First-principles data

Formula  Case  Functional  Remark  log10 of the uptake rate ratio of Cu(111) to SiO₂ at 150 °C  log10 of the uptake rate ratio of Cu(111) to SiO₂ at 250 °C  log10 of the uptake rate ratio of Cu(111) to SiO₂ at 350 °C
clean Cu(111) compared with amorphous SiO₂ with an OH density of 4.1 nm⁻²  initial uptake of bis(cyclopentadienyl)cobalt after the inhibitor acetylacetone (enol) (100 Pa; a layer with a one-molecule gap in each cell wherever it stays), precursor at 10 Pa  transition-state theory on rev-vdW-DF2//r2SCAN+rVV10 (no better than guessing on published processes)  this method missed its lab check on sticking probabilities; first steps on ideal surfaces, not a film's selectivity; one patch of a glass that a learned potential made; the slab has a lower form; this approach missed its lab check on selectivity; uptake on Cu(111) is rough  6.7  4.2  2.6